DFT results

Q: What does r2SCAN+rVV10 give for C10H8CdN2O2S2 [P21/c]?
A: The mean Bader effective charge QB of N is -0.74 e, the mean Bader effective charge QB of H is 0.10 e, the mean Bader effective charge QB of Cd is 1.17 e, the mean Bader effective charge QB of C is 0.12 e, the mean Bader effective charge QB of O is -0.70 e and the mean Bader effective charge QB of S is -0.15 e.

Q: What does DFT (r2SCAN) give for Ba2NiP3 [P2_1/c, No. 14]?
A: The mean Bader effective charge QB of Ba is 1.31 e, the mean Bader effective charge QB of Ni is -0.16 e and the mean Bader effective charge QB of P is -0.82 e.

Task: estimate the r2SCAN+U result for B2Ca2MnO6 [P-1, No. 2].
Answer: mean Bader effective charge QB of Ca 1.63 e, mean Bader effective charge QB of Mn 1.56 e, mean Bader effective charge QB of B 2.39 e and mean Bader effective charge QB of O -1.60 e

Task: estimate the DFT (r2SCAN) result for Y6Se5S [C2/m].
Answer: mean Bader effective charge QB of Y 1.68 e, mean Bader effective charge QB of Se -1.59 e and mean Bader effective charge QB of S -2.12 e

Task: estimate the DFT (r2SCAN) result for CoCu2Pt9 [P4/mmm, No. 123].
Answer: mean Bader effective charge QB of Co 0.81 e, mean Bader effective charge QB of Pt -0.20 e and mean Bader effective charge QB of Cu 0.50 e

Q: What does DFT (r2SCAN) give for AlNi5Y12 [Immm, No. 71]?
A: The mean Bader effective charge QB of Y is 1.07 e, the mean Bader effective charge QB of Ni is -2.07 e and the mean Bader effective charge QB of Al is -2.48 e.

Task: estimate the DFT (r2SCAN) result for CeRuSi [P4/nmm, No. 129].
Answer: mean Bader effective charge QB of Ce 1.24 e, mean Bader effective charge QB of Ru -0.97 e and mean Bader effective charge QB of Si -0.28 e

Q: What does DFT (r2SCAN) give for TiNb5Sb2 [P-4m2]?
A: The mean Bader effective charge QB of Ti is 1.04 e, the mean Bader effective charge QB of Nb is 0.28 e and the mean Bader effective charge QB of Sb is -1.23 e.

Q: What does DFT (r2SCAN) give for AlCaF6K [Imma, No. 74]?
A: The mean Bader effective charge QB of K is 0.92 e, the mean Bader effective charge QB of Ca is 1.69 e, the mean Bader effective charge QB of Al is 2.64 e and the mean Bader effective charge QB of F is -0.88 e.

Task: estimate the DFT (r2SCAN) result for CaS6Sc5 [C2/m, No. 12].
Answer: mean Bader effective charge QB of Ca 1.39 e, mean Bader effective charge QB of Sc 1.64 e and mean Bader effective charge QB of S -1.60 e

Task: estimate the DFT (r2SCAN) result for EuLu2O4 [Pnma].
Answer: mean Bader effective charge QB of Eu 1.55 e, mean Bader effective charge QB of Lu 2.14 e and mean Bader effective charge QB of O -1.46 e

Task: estimate the DFT (r2SCAN) result for Fe4TaZr3 [P4/mmm, No. 123].
Answer: mean Bader effective charge QB of Zr 1.24 e, mean Bader effective charge QB of Ta 0.79 e and mean Bader effective charge QB of Fe -1.12 e